First-principles data

Compound; Space group; System; Method; Remark; Result
Tm3Pt5; Cmcm; -; r2SCAN; 4f moments left out; total magnetic moment per atom 0.00 μB per atom
A15 Mo3Sn; -; -; r2SCAN; -; "elongation of the equilibrium crystal shape 1; equilibrium morphology flatness 1; relative area of the most exposed facet family in the Wulff construction 42.6 %; area-averaged γ of the equilibrium crystal shape (ECS) 2.25 J/m^2; formation energy E_f of 5 nm NPs 0.342 eV/atom; equilibrium crystal shape (ECS) sphericity Ψ 0.97"
FeTiTaO6; P42nm; -; r²SCAN+U; -; theoretical energy gap 2.42 eV
RuPt7; Fm-3m; neutral missing Pt atom, in the platinum-rich limit; r2SCAN; -; formation enthalpy 0.50 eV